Bi-doped Σ3 (112)[1-10] symmetric tilt grain boundary in bcc Mo, solute coverage of one atom per 0.73 nm² by DFT (r2SCAN) (remark: not checked against measurements) -> free-surface segregation energy from a substitutional site in bulk Mo (negative if bound) (solute left where the cleavage finds it) -4.46 eV